DFT results

HfCl4 adsorbed on α-quartz SiO2(0001) with 9.7 F per nm², coverage 0.70 per nm², intact by rev-vdW-DF2//r2SCAN+rVV10 (remark: not checked against measurements) -> energy of adsorption, negative when adsorption is favorable -0.31 eV